Computed values

* sanmartinite (zinc tungsten oxide), rhenium at the tungsten position, 1 in 4: HISS (remark: doubtful: differences from other cells or methods may come from unequal k-meshes, smearings or other settings) largest spin moment on one atom 0.494 μB
* LaCuAl₃ (Fmm2): r2SCAN+D3(BJ)-ATM+SOC density of states within about 0.4 eV of the Fermi level 0.275 states/eV per atom